rev-vdW-DF2 run on reaction AlH(CH3)2* → Al(CH3)2* + H* on Al-terminated γ-TiAl(110) precovered with 4.4 N(CH3)2 per nm², 1.37 nm² cell (remark: the layer rearranges into a higher form than its reference, and a lower one may exist) finished: d(Al–H) at the transition state for the bond being cleaved = 2.16 Å, magnitude of the imaginary vibrational wavenumber at the saddle point, slab kept rigid = 437 1/cm, q_ads(TS), net Bader charge = -0.92 e, zero-point energy correction to the forward activation energy = -0.04 eV
rev-vdW-DF2 run on reaction AlH* → Al* + H* on Al/Cu-terminated θ-CuAl2(101) finished: d(Al–H) at the transition state for the bond being cleaved = 2.01 Å, magnitude of the imaginary vibrational wavenumber at the saddle point, slab kept rigid = 433 1/cm, q_ads(TS), net Bader charge = -0.30 e, zero-point energy correction to the forward activation energy = -0.04 eV